clean TiN(100) versus NH2/NH-terminated amorphous Si3N4 (4.3 and 4.3 nm⁻², respectively), initial uptake of RuO4 after the inhibitor N,N-dimethylaniline (100 Pa; a full layer wherever it stays), precursor at 10 Pa; transition-state theory on rev-vdW-DF2//r2SCAN+rVV10 (no better than guessing on published processes) (remark: this method missed its lab check on sticking probabilities; first steps on ideal surfaces, not a film's selectivity; one patch of a glass that a learned potential made; the limits are for a further step that takes 1 s or no time; the slab has a lower form; this approach missed its lab check on selectivity); lower bound on log₁₀(r_TiN(100)/r_Si3N4) at 350 °C: 7.8; upper limit of the base-10 logarithm of the uptake rate on TiN(100) relative to Si3N4 at 350 °C: 10.1